* ZnO (wurtzite), Li content 16.7% and Ga content 16.7% of cation sites, stress-free, one quasi-random Zn32Li8Ga8O48 cell: HSE06 hybrid DFT (remark: not checked against measurements) static permittivity perpendicular to c (at fixed strain) 8.50, static permittivity along c (at fixed strain) 9.24
* AlN (wurtzite), In content 8.33% and Gd content 8.33% of cation sites, stress-free, one quasi-random Al40In4Gd4N48 cell: DFT (PBEsol) static permittivity perpendicular to c (at fixed strain) 9.45, static permittivity along c (at fixed strain) 11.19
* wurtzite AlN with In on 16.7% of the cation sites and La on 16.7% of the cation sites, stress-free, one quasi-random Al32In8La8N48 cell: r2SCAN+rVV10 static permittivity perpendicular to c (at fixed strain) 12.05, static permittivity along c (at fixed strain) 13.81